DFT results

We ran r2SCAN+D3(BJ) on a neutral missing selenium atom in trigonal HfSSe (P-3m1) (24 atoms per supercell) (remark: doubtful: the moment doesn't fit the electron count, so bands are partly filled on this k-mesh) and found that its total magnetization of the cell is 1.611 Bohr magnetons and its largest local magnetic moment (spin contribution) is 0.243 Bohr magnetons.

When a (100)-oriented surface of tetragonal HfO2 (P42/nmc) (8.9 Å slab) is calculated with PBEsol, the EA is 1.8 eV. As measured, HfO2 (phase not stated) has an electron affinity of 2.5 eV.

We ran PBE on silicon-site antimony in α-cristobalite SiO2 (1 out of 8) (remark: doubtful: it includes the strain energy of another functional's geometry) and found that its ΔE_sub is 6.7 eV.

When monoclinic Zr2Nb3Si2N3 (Cm) is calculated with PBEsol, the avg. distance from Si to its 6 NNs is 2.657 Å.